Computed values

crystal; symmetry; system; theory; defect formation energy [eV]
brannerite-type zinc metavanadate; C2/m; neutral vacant O site, under O-rich conditions, 4i site with fractional coordinates 0.35, 0, 0.89; DFT (r2SCAN); 3.08
bismutocolumbite (bismuth niobate); -; neutral vacant Nb site, Nb-rich; DFT (r2SCAN); 13.98
MgZnSe2; I-42d; neutral Zn vacancy, Zn-rich; r2SCAN+rVV10; 4.27
Lu3Ga5O12; Ia-3d; neutral Ga vacancy, site 24d at 0.38 0 0.25, Ga-rich; DFT (r2SCAN); 8.87
cubic dititanium carbide; -; neutral vacant C site, C-rich; DFT (r2SCAN); 3.26
Hg2 Mg1 S1 Se2; Cmc2_1; neutral vacant S site, S-rich; r2SCAN+rVV10; 2.32
Ge1 Hf1 Te1; P4/nmm; neutral vacant Hf site, Hf-rich; DFT (r2SCAN); 3.62
ZrPt; Cmcm; neutral Zr vacancy, Zr-rich; DFT (r2SCAN); 3.98
O12 Ru2 Y5; C2/m; neutral vacant Ru site, Ru-rich; DFT (r2SCAN); 6.01
Ba11In6O3; I4/mcm; neutral Ba vacancy, site 16i at 0.13 0.13 0.25, Ba-rich; DFT (r2SCAN); 1.47
B2 Rh5 Sc2 Ti1; P4/mbm; neutral vacant Ti site, Ti-rich; DFT (r2SCAN); 2.97
Ge3 S2 Se1 Y6; C2/m; neutral vacant Ge site, under Ge-rich conditions, 4i site with fractional coordinates 0.33, 0, 0.67; DFT (r2SCAN); 2.08